Calculated properties

low-density amorphous InGaZnO$_4$ (4.75 g/cm³), O atom (neighbours Ga at 1.82 Å (which has 4 O), Zn at 1.95 Å (4 O), In at 2.02 Å (6 O), In at 2.61 Å (6 O); 3.82 Å from the defect) at an O vacancy (charge +2; the missing O was bonded to 1 In, 1 Ga and 1 Zn; nearest metals Zn at 2.3 Å, In at 3.3 Å, Ga at 3.3 Å and In at 3.6 Å), spectral broadening 1 eV, measured ZnO peak used as the energy calibration standard by r2SCAN with a full core hole (remark: not checked against measurements; a learned potential made the glass) → peak cross-section of the O K-edge absorption (1st of 4 peaks) 0.68 Mb, peak cross-section of the O K-edge absorption (2nd of 4 peaks) 0.90 Mb, peak cross-section of the O K-edge absorption (3rd of 4 peaks) 0.95 Mb, peak cross-section of the O K-edge absorption (4th of 4 peaks) 0.37 Mb